AuNi2Zn (I-4m2, tetragonal)
functional: LAK
theoretical band gap: 0.00 eV

CdZn4S2Se3 (R3m, rhombohedral)
functional: DSH
theoretical band gap: 2.85 eV

RbReCl6 (R-3), +1% biaxial strain in the (10-10) plane, other dimensions held
functional: GGA-PBEsol
density of states within about 0.2 eV of the Fermi level: 0.581 states/eV per atom
spin polarisation near the Fermi level: 99.98 %
largest spin moment on one atom: 1.253 μB
energy relative to the unstrained cell: 0.493 meV/atom
mean in-plane stress, positive in tension: 0.262 GPa

CsK2LiCl4 (Cmmm)
functional: HLE16
theoretical band gap: 7.03 eV